Simulation summary

compound; symmetry; theory; remark; net magnetic moment μ [μB/atom]
Be2MgP2; P-4m2, No. 115; DFT-r2SCAN; -; 0.00
Fe2ScSbS5; P21/c; r2SCAN+rVV10; -; 0.00
InGdO2; P-3m1, No. 164; DFT-r2SCAN; the magnetic order is undecided; 0.17
W2Ta2C3; R-3m, No. 166; DFT-r2SCAN; -; 0.00
SnBiF5; Pmn21, No. 31; r2SCAN+rVV10; -; 0.00
Fe5Cd4CsS12; P1, No. 1; DFT-r2SCAN; -; 0.00
TiBaAs2; P21/m, No. 11; DFT-r2SCAN; -; 0.00
RbSbO3; R-3, No. 148; DFT-r2SCAN; -; 0.00
AcS2; Pnma, No. 62; DFT-r2SCAN; -; 0.00
AlHfB4; Pbam, No. 55; DFT-r2SCAN; -; 0.00
Bi4Te5; P-3m1, No. 164; r2SCAN+rVV10; -; 0.00
Ga3AgY4; C2/m, No. 12; DFT-r2SCAN; the magnetic order is undecided; 0.07
In2Mg2BaN4; I41/a, No. 88; DFT-r2SCAN; -; 0.00
MoMg3N4; Pmn21, No. 31; DFT-r2SCAN; -; 0.00
Nb7TaAl8O32; P2, No. 3; DFT-r2SCAN; -; 0.00
In2HgGeAs4; Pmn21, No. 31; DFT-r2SCAN; -; 0.00